First-principles data

ωB97X-D3(BJ) run on transition state of the gas-phase abstraction Mo(PhEt)2 + CH3 → Mo(cyclo[C(CHCH3)CHCHCHCHCH])(PhEt) + CH4, doublet path; PhEt: ethylbenzene finished: C-H distance (breaking bond) = 1.30 Å, C-H Mayer bond order (breaking bond) = 0.53, C-H distance (forming bond) = 1.40 Å, C-H Mayer bond order (forming bond) = 0.52
ωB97X-D3(BJ) run on the reactant complex of the gas-phase abstraction Ir(acac)(CO)2 + F → Ir(CH3C(O)CHC(CH2)O)(CO)2 + HF, doublet; acac: acetylacetonate finished: C-H distance (bond that the reaction breaks) = 1.10 Å, C-H Mayer bond order (bond that the reaction breaks) = 0.95, F-H distance (bond that the reaction forms) = 4.24 Å, F-H Mayer bond order (bond that the reaction forms) = 0.00
ωB97X-D3(BJ) run on the transition state of the gas-phase abstraction Ru(CH2CHCHCH2)(PhEt) + NH2 → Ru(cyclo[C(CHCH3)CHCHCHCHCH])(CH2CHCHCH2) + NH3, doublet path; PhEt: ethylbenzene finished: C-H distance (breaking bond) = 1.28 Å, C-H Mayer bond order (breaking bond) = 0.56, N-H distance (forming bond) = 1.31 Å, N-H Mayer bond order (forming bond) = 0.51
ωB97X-D3(BJ) run on gas-phase abstraction Al(CH₃CH(CH₃)O)(CH₃)₂ + Cl → Al(CH₃C(CH₃)O)(CH₃)₂ + HCl finished: C-H distance (reacting bond in the first reactant) = 1.11 Å, C-H Mayer bond order (reacting bond in the first reactant) = 0.92, Hirshfeld charge on the Al in the first reactant = 0.61 e, Hirshfeld charge on the C at the reaction site in the first reactant = 0.03 e
ωB97X-D3(BJ) run on transition state of the gas-phase abstraction Sc(Me-amd)3 + CH3 → Sc(CH3NC(CH2)NCH3)(Me-amd)2 + CH4, doublet path; Me-amd: N,N'-dimethylacetamidinate finished: C-H distance (breaking bond) = 1.31 Å, C-H Mayer bond order (breaking bond) = 0.54, C-H distance (forming bond) = 1.39 Å, C-H Mayer bond order (forming bond) = 0.50
ωB97X-D3(BJ) run on gas-phase abstraction Co(EtCp)2 + OH → Co(cyclo[C(CH2CH2)CHCHCHCH])(EtCp) + H2O finished: C-H distance (reacting bond in the first reactant) = 1.10 Å, C-H Mayer bond order (reacting bond in the first reactant) = 0.97, Hirshfeld charge on the Co in the first reactant = 0.11 e, Hirshfeld charge on the C at the reaction site in the first reactant = -0.12 e
ωB97X-D3(BJ) run on the reactant complex of the gas-phase abstraction Ni(tmeda)Cl2 + NH2 → Ni(CH3N(CH2)CH2CH2N(CH3)CH3)Cl2 + NH3, doublet; tmeda: tetramethylethylenediamine (remark: spin-contaminated) finished: C-H distance (bond that the reaction breaks) = 1.10 Å, C-H Mayer bond order (bond that the reaction breaks) = 0.95, N-H distance (bond that the reaction forms) = 2.58 Å, N-H Mayer bond order (bond that the reaction forms) = 0.00
ωB97X-D3(BJ) run on abstraction transition state of SiCl(CH₃)₃(g) + Cl(g) → SiCl(CH₂)(CH₃)₂(g) + HCl(g), S = 1/2 pathway finished: C-H distance (breaking bond) = 1.40 Å, C-H Mayer bond order (breaking bond) = 0.41, Cl-H distance (forming bond) = 1.47 Å, Cl-H Mayer bond order (forming bond) = 0.61